DFT results

Compound  Symmetry  Method  Calculated E_gap [eV]
Bi2CaO6  #162  HSE06  2.65
Cs2MgCl4  I4/mmm  HSE06  6.36
NaCa3AlAs2Se2  P2/m  r2SCAN+rVV10  1.31
FeMgLaBaO5  #99  HSE06  3.69
Be2ZnO3  #36  DD-RSH-CAM with spin-orbit coupling  7.61
CsHf2Ti4GaSi9Te2  P-4m2  r2SCAN  0.00
Sb7Te  #12  r2SCAN+rVV10  0.00
GaCaSiN3  #9  evGW0  5.47
ZrMg4N4  #13  HSE06  2.48
Al4CuLiNaSi2  #107  r2SCAN  0.00
NaLi3Mg4Sb4O16  I-42d  r2SCAN  3.63
Be3Cd8O11  #9  HSE06  1.98
Ge11Ir5O32  Pmm2  r2SCAN  0.00
ZnCdMg2S4  #121  r2SCAN  2.91
FeIn2CrO6  Ibca  HSE06  3.18
OsSn12Ti3O32  #69  r2SCANh  1.77